Computed values

PET-OMat-S (machine-learned potential) predicts that monoclinic AlAsPY (Cc, monoclinic) has a GH of 36.85 GPa, an isotropic Young's modulus in the Voigt–Reuss–Hill (VRH) scheme of 92.08 GPa, a Poisson's ratio (Voigt–Reuss–Hill average) of 0.249, a speed of sound (longitudinal, polycrystalline) of 5.191 km/s, a polycrystalline shear wave velocity of 2.999 km/s and a Debye temperature from elastic wave velocities of 351.2 K.
PBEsol predicts that tetragonal Cl2Li4O (I4/mmm, tetragonal) has a GH of 28.21 GPa, an isotropic Young's modulus in the Voigt–Reuss–Hill (VRH) scheme of 69.93 GPa, an elastic modulus C11 of 85.50 GPa, an elastic modulus C12 of 21.04 GPa and an elastic modulus C13 of 28.27 GPa.